Cu₄MgCaSr₂Sb₄ (C2/m, No. 12)
functional: DFT (r2SCAN)
shortest distance from Mg to its first shell of neighbours: 3.031 Å
longest distance from Mg to its first shell of neighbours: 3.222 Å